First-principles data

formula; symmetry; system; functional; remark; result
NiSi2; -; A step (close-packed, with a square microfacet) on the (111) surface, fluorite structure, unreconstructed, terrace ending in a whole Si-Ni-Si layer, one layer high, from the vicinal (223) surface with terraces 15.4 Å wide, lowest-energy edge termination in PBEsol at midway chemical potentials, whose least coordinated atom is Si with 5 neighbours, stoichiometric; r²SCAN+rVV10 on rescaled PBEsol geometries; this method missed its lab check; "step formation energy per period 715 meV; step formation energy per length 188.2 meV/Å"
dissociation of Fe(CO)2(NO)⁺ into Fe(CO)2 and NO⁺ in the gas phase; -; -; ωB97M-V//ωB97X-D3(BJ); "not checked against measurements; the double hybrid and the other functionals disagree; spin-contaminated"; dissociation energy at 0 K 4.19 eV
interstitial F in a stack of amorphous HfO2 between Ru(0001) electrodes; -; 2.7 Å inside the electrode from interface 1, 10.5×10¹³ per cm²; PBEsol; one site in one model; Bader charge of the F atom -0.71 e
the gas-phase dissociation Ir(MeCp)(C4H6) → Ir(C4H6) + MeCp; -; ligand: butadiene; B2GP-PLYP-D3(BJ)//ωB97X-D3(BJ); not checked against measurements; bond dissociation energy at 0 K 5.75 eV
the gas-phase reaction AlMe2(iBu) → AlHMe2 + Me2C=CH2; -; -; r²SCAN-D4//PBE0-D3(BJ); "the same calculation in ωB97M-V missed its lab check; the saddle lies below the separated products"; activation enthalpy at 298 K (one step) 85.7 kJ/mol
ion-pair production in the gas phase (e + IrH(CO)2 → Ir(CO)2⁺ + H⁻ + e); -; -; PBE0-D3(BJ)//ωB97X-D3(BJ); "not checked against measurements; a ground state's spin is unsure"; thermochemical threshold energy at 0 K 10.63 eV
cleavage of the SiCl2(NSi2H6)–Cl bond in gas-phase SiCl3(NSi2H6); -; -; PBE0-D3(BJ)//ωB97X-D3(BJ); not checked against measurements; bond dissociation energy at 0 K 4.67 eV
Ba_i in a-SiN:H ([H] = 20 at.%); -; lowest-energy site per supercell, averaged over supercells; DD-PBE0 on r²SCAN geometries; "not checked against measurements; the glass is a bond-switching model; the guest binds to a flaw of the glass in some cells"; transition level above valence band (+2/0) 2.99 eV
InGaZnO4 with an amorphous structure; -; "Zn atom (bonded to 5 O; 3.81 Å from the defect) at an O vacancy holding one H (charge -1; as H on metal; the missing O was bonded to 1 In and 3 Ga; nearest metals Ga at 2.0 Å, Ga at 2.2 Å, Ga at 2.5 Å, In at 2.5 Å and In at 2.9 Å)"; r2SCAN; "such values missed their lab check; a learned potential made the glass; metals trap two of the electrons, and in HSE06 such forms are almost never as stable as charge +1"; "quadrupole coupling C_Q of ⁶⁷Zn 16.5 MHz; field-gradient asymmetry η 0.85"
amorphous In-Ga-Zn oxide (In:Ga:Zn = 3:1:1); -; "O atom (bonded to 1 In, 1 Ga and 1 Zn; 3.88 Å from the defect) at an O vacancy (charge +2; the missing O was bonded to 2 In and 2 Zn; nearest metals Zn at 2.2 Å, Zn at 2.7 Å, In at 2.9 Å, Ga at 3.1 Å and Ga at 3.1 Å)"; HSE06 on r²SCAN geometries; "such values missed their lab check; a learned potential made the glass; the sign means little, as η is near 1"; quadrupole coupling C_Q of ¹⁷O -3.65 MHz
gaseous AlMe(NMe2); -; name: (dimethylamido)(methyl)aluminium; ωB97M-V//ωB97X-D3(BJ); -; "Al 3p share of the orbital emptied by vertical ionization 39 %; Al 3s share of the orbital emptied by vertical ionization 33 %; C 2p share of the orbital emptied by vertical ionization 12 %; share of the orbital emptied by vertical ionization that lies outside the free atoms' occupied shells 6 %; root-mean-square radius of the orbital emptied by vertical ionization 1.8 Å"
GaP (001) 2x2 with H surface termination; -; reaction InCH3(g) → InCH3* (adsorption of a growth species), one H on each dimer, 1.18 nm² cell; RPBE//r²SCAN+rVV10; not checked against measurements; adsorption energy (negative if bound) -0.12 eV
HfCl4 adsorbed on α-quartz SiO2(10-10) with 7.6 vicinal silanols per nm²; -; 0.76 intact molecules per nm²; HSE06-D3//r²SCAN+rVV10; the same calculation in r2SCAN+rVV10 missed its lab check; adsorption energy (negative if bound) -1.08 eV
initial complex formed between InCl3 and CH3OH in the gas phase before protolytic cleavage to In(CH3O)Cl2 and HCl; -; S = 0; ωB97M-V//ωB97X-D3(BJ); not checked against measurements; enthalpy at 298 K relative to the separated reactants -92.7 kJ/mol
Zr2Au; I4/mmm; r2SCAN structure; LAK + Boltzmann transport with a constant mean free path; "not checked against measurements; the lattice has imaginary phonons at 295 K in one or more functionals"; "transverse orbital magnetoresistance Δρ/ρ (averaged over three axes, with field times mean free path at 100 T nm) 0.98 %; transverse orbital magnetoresistance Δρ/ρ (averaged over three axes, with field times mean free path at 1000 T nm) 32 %; longitudinal orbital magnetoresistance Δρ/ρ (averaged over three axes, with field times mean free path at 100 T nm) 0.67 %; longitudinal orbital magnetoresistance Δρ/ρ (averaged over three axes, with field times mean free path at 1000 T nm) 16 %"
the reaction SiI* + H* → HI* + Si* on Si-terminated tetragonal MoSi2(112) precovered with 7.3 Si per nm²; -; 1.24 nm² cell; harmonic transition-state theory on optB88-vdW//rev-vdW-DF2; "the same calculation in rev-vdW-DF2 missed its lab check on clean surfaces' barriers; the surface itself rearranges; the layer rearranges into a lower form than its reference; an adsorbed state may be short-lived; the search may have missed a lower arrangement of the layer; only an estimate, as no saddle converged"; "log10 of the forward rate constant in s⁻¹ (200 °C, per site at unit coverages) -14.7; log10 of the forward rate constant in s⁻¹ (300 °C, per site at unit coverages) -10.1; log10 of the forward rate constant in s⁻¹ (400 °C, per site at unit coverages) -6.8"
ion-pair production in the gas phase (e + HfCl3(O2CH) → HfCl2(O2CH)⁺ + Cl⁻ + e); -; -; PBE0-D3(BJ)//ωB97X-D3(BJ); not checked against measurements; thermochemical threshold energy at 0 K 8.26 eV
wurtzite GaN; P63mc; interstitial Ti, in the growth that favours it most, with chemical potentials relative to the elements of -2.6 eV for Ti; r²SCAN with HSE06 band edges; "a lower state may be missing; not checked against measurements"; "formation energy with Fermi level at valence band top (charge +2) 3.04 eV; formation energy with Fermi level at valence band top (charge +1) 6.08 eV"
Al-terminated θ-CuAl2(110) / 4 atomic planes of hcp Ti(0001) / Al-terminated θ-CuAl2(110) junction; -; layers bottom-up, 1:3:1 surface cells, max. strain 3.7%, close-packed directions parallel; PBEsol; "the same calculation in r2SCAN missed its lab check; an idealized interface"; work of adhesion (between the Ti and the upper CuAl2) 3.62 J/m²
Ni-doped polar orthorhombic ZrO2 (Pca2₁) with Ni on 9.38% of cation sites and charge-compensating vacancies on 4.69% of O sites; -; 0 GPa, one Zr29Ni3O61 quasirandom supercell, spatially uniform +P to −P switching, tetragonal pathway; r²SCAN+rVV10; "not checked against measurements; probably an upper bound"; switching barrier 19.5 meV per formula unit
amorphous HfO2 with 6.7 OH per nm²; -; reaction GeH4 → GeH3* + H*, 1.19 nm² cell; r²SCAN+rVV10; one patch of a glass that a learned potential made; "Bader charge of the reacting O atom at the transition state -1.36 e; Bader charge of the reacting Hf atom at the transition state 2.64 e; Bader charge of the reacting Ge atom at the transition state 1.63 e; Bader charge of the reacting H atom at the transition state -0.57 e"
the reaction Si3H8* + Cl* → SiH3SiH2SiH2* + HCl* on Si-terminated tetragonal WSi2(112); -; -; r²SCAN+rVV10//rev-vdW-DF2; not checked against measurements; reaction energy (each species adsorbed separately) 0.61 eV
amorphous oxide with a metal composition of In:Ga:Zn = 2:1:1; -; "Zn atom (with a share of the trapped electrons; neighbours O at 1.88 and 2.03 Å; H at 1.76 Å; nearest metal In at 2.68 Å; 1.47 Å from the defect) at an O vacancy holding one H (charge -1; as H on metal; the missing O was bonded to 2 In and 2 Zn; nearest metals Zn at 1.5 Å, In at 2.1 Å, In at 2.2 Å, Zn at 2.4 Å and In at 3.4 Å)"; r2SCAN; "not checked against measurements; a learned potential made the glass; it may ionize in a larger cell; metals trap two of the electrons, and in HSE06 such forms are almost never as stable as charge +1; without the cell's charged background, about 0.2 eV higher per unit of positive charge; with the core hole its sign may differ"; "initial-state Zn 1s binding-energy shift (relative to its element's mean in the defect-free film) 1.26 eV; initial-state Zn 1s binding-energy shift (relative to the same atom without the defect) 1.37 eV"
Cl substituting for Ti at the coincidence interface of C54 TiSi2(001) with bcc Ta(110); -; substituting for Ti 0.3 Å from the interface plane, one solute atom per 1.18 nm², matched at 6:15 surface cells, rotated by 10.7°, Ta strained by 1.6% and 0.2%, with a the shortest axis and c the longest; r2SCAN; "not checked against measurements; an idealized interface, with no sites tried inside the Ta"; segregation energy from a substitutional site in bulk TiSi2 (negative if bound) -2.32 eV
antipolar Pbca Hf0.5Zr0.5O2 (100) slab in vacuum (5 cation layers); -; pristine surface, alternating planes of hafnium and zirconium, indexed using lattice parameters 10.0, 5.2 and 5.1 Å; one-shot HSE06 on r²SCAN+rVV10 orbitals and geometries; "not checked against measurements; the k-mesh can miss a band edge"; "ionisation energy (face with the higher vacuum level) 8.22 eV; ionisation energy (face with the lower vacuum level) 7.93 eV; electron affinity (face with the higher vacuum level) 3.08 eV; electron affinity (face with the lower vacuum level) 2.80 eV; computed band gap (counting any surface states) 5.13 eV"
Ca-doped polar orthorhombic ZrO2 (Pca2₁) with Ca on 3.12% of cation sites and charge-compensating vacancies on 1.56% of O sites; -; fully relaxed Zr31CaO63 supercell, one special quasi-random structure; r²SCAN+rVV10; -; "volume per cation site 34.07 Å³; mean polar displacement of the anions from their fluorite sites 0.275 Å"
pristine W(110); -; "tetrakis(dimethylamido)molybdenum adsorbed on a full inhibitor layer of (dimethylamino)trimethylsilane (bound by SiMe3(NMe2) → SiC5H14N* + ½ H2; 2.0 per nm²), less one molecule per cell,, simulation cell cross-section 1.48 nm²"; transition-state theory on rev-vdW-DF2//r²SCAN+rVV10; "not checked against measurements; with estimated vibrations"; "Arrhenius activation energy of molecular desorption (250 °C) 2.58 eV; log10 of the rate constant of molecular desorption in s⁻¹ (150 °C) -7.6; log10 of the rate constant of molecular desorption in s⁻¹ (250 °C) -1.7; log10 of the rate constant of molecular desorption in s⁻¹ (350 °C) 2.2"
Si substituting for Al at the Σ5 (310)[001] symmetric tilt grain boundary in CsCl-type IrAl; -; substituting for Al 1.3 Å from the boundary plane, one solute atom per 0.85 nm²; r2SCAN; not checked against measurements; segregation energy from a substitutional site in bulk IrAl (negative if bound) -0.78 eV
Ag_4 cluster on the clean MgO(100) surface; -; most stable cluster geometry obtained, surface reaction not included; HSE06+D3(BJ)//r²SCAN+rVV10; the same calculation in r2SCAN+rVV10 missed its lab check; "binding energy per atom against isolated adatoms (positive if bound) 0.93 eV; binding energy per atom against free atoms (positive if bound) 1.64 eV; energy to split into adsorbed clusters of 2 and 2 atoms 1.02 eV"
sapphire (alumina); -; H atom occupying an O lattice site, +1 charge state, 1 × 10²⁰ defects per cm³, excluding scattering by free carriers, isotropic average; PBEsol (partly with r²SCAN force constants) + T-matrix and Boltzmann transport; "the same calculation in r2SCAN missed its lab check on dopants that give free carriers; the defect's scattering is probably a little low"; "lattice thermal conductivity at 300 K (free paths limited by boundaries to 20 nm) 11.7 W/(m K); lattice thermal conductivity at 300 K (free paths limited by boundaries to 100 nm) 19.3 W/(m K); lattice thermal conductivity at 300 K (free paths limited by boundaries to 1000 nm) 28.3 W/(m K)"
Si3N4/Al0.25Ga0.75N (polar faces); -; "N atom (bonded to 3 Si at 1.73 to 1.86 Å; 3.0 Å from the defect's centre; 3.9 Å into the amorphous Si3N4 from the interface at the N face (000-1) of Al0.25Ga0.75N) at an N vacancy (charge +3; 1.8 Å into the amorphous Si3N4 from the interface at the N face (000-1) of Al0.25Ga0.75N) in a stack"; HSE06 ΔSCF; "atoms' shifts narrowly missed their lab check; one small model of the interface"; core-level N 1s binding-energy shift (relative to the same atom without the defect) 1.40 eV
monoclinic Al7BN8; Cm; As atom occupying an Al lattice site, atomically ordered alloy, substitution at the 4b Wyckoff site, 4 neighbouring N atoms, average site–N distance 1.90 Å; r2SCAN; -; "Bader charge of the As atom (defect charge +2) 2.29 e; Bader charge of the As atom (defect charge 0) 1.25 e; Bader charge of the As atom (defect charge -2) 0.09 e"